With r2SCAN+rVV10 with HSE06 band edges, we obtain for monolayer HfSe2 on ZrN(100) (remark: this method failed a lab check: a barrier's change between two contacts, against spectra) an n-type barrier height of 0.135 eV and a p-type barrier height of 1.001 eV.
Calculations on the ZrO2(110) (Fm-3m)/Mg2Ge(110) (Fm-3m) interface with r2SCAN+rVV10 yield a W_sep of 1.61 J/m², a shortest interfacial contact distance of 1.92 Å and an interface dipole barrier of -1.69 eV.
With HSE06+SOC, we obtain for the AlGaAs (Al fraction 0.0625)/In0.5Al0.125Ga0.375P interface (substrate: GaAs(001)) a CBO (In0.5Al0.125Ga0.375P − Al0.0625Ga0.9375As) of 0.199 eV, a VBO (Al0.0625Ga0.9375As − In0.5Al0.125Ga0.375P) of 0.505 eV, a calculated band gap of Al0.0625Ga0.9375As of 1.373 eV and a calculated band gap of In0.5Al0.125Ga0.375P of 2.077 eV.
Calculations on the HfS2(0001) (P-3m1)/Cs2O(0001) (R-3m) interface with r2SCAN+rVV10 yield a W_sep of 0.55 J/m², a shortest interfacial contact distance of 3.37 Å and an interface dipole barrier of 3.50 eV.
Calculations on LuSi on a Si(100) substrate, with Ge segregated at the interface with DFT (r2SCAN) yield an interfacial energy of 1.10 J/m².
Calculations on monolayer PtTe2 stacked on monolayer Mo0.25W0.75Te2 with r2SCAN+rVV10 with HSE06 band edges (remark: this method failed a lab check: barrier for holes) yield a VBO (Mo0.25W0.75Te2 − PtTe2) of -0.352 eV.
With r2SCAN with HSE06 band edges, we obtain for ScPd on diamond(111) (remark: this method failed its lab check) an n-type barrier height of 4.12 eV and a p-type barrier height of 1.18 eV.
With r2SCAN with HSE06 band edges, we obtain for TaRu on GaAs(001) (remark: this method failed its lab check) an n-type barrier height of 0.69 eV and a p-type barrier height of 0.54 eV.